Calculated properties

PBE run on vacancy-ordered double perovskite rubidium hexachlorotitanate(IV) in No. 225 finished: length of lattice vector a = 10.23 angstrom [measured: a = 9.94 Å (K2PtCl6 type (J1_1))]
PBEsol run on As₂GaIn₃N₂ in No. 115 finished: length of lattice vector a = 3.805 angstrom, length of lattice vector c = 21.96 angstrom